First-principles data

| formula | symmetry | functional | volume [Å³/atom] |
|---|---|---|---|
| Ni2Mn3O8 | P63mc | r2SCAN+U | 10.1 |
| trigonal TiVF6 (titanium vanadium fluoride) | P312, no. 149 | DFT-HSE06 | 12.7 |
| orthorhombic FeOsCl8 (iron osmium chloride) | Cmcm, no. 63 | r2SCAN+U+rVV10 | 25.7 |
| LiMnNiSi | P4/nmm | DFT-r2SCAN | 12.1 |
| monoclinic Ni2SiP3 | P2_1, no. 4 | DFT-r2SCAN | 13.7 |
| Lu2Os2Rh3B4 | Fmmm | DFT-r2SCAN | 13.4 |
| KAuTe2 | P2/c | HSEsol | 37.2 |
| tetragonal MgZn2BeTe4 (magnesium zinc beryllium telluride) | I-4, no. 82 | r2SCAN+rVV10 | 27.8 |